crystal  symmetry  functional  remark  average ε_∞  n_avg (long-wavelength limit, mean over directions)
Pb2CdS3  Immm  GGA-PBEsol  doubtful  14.46  3.803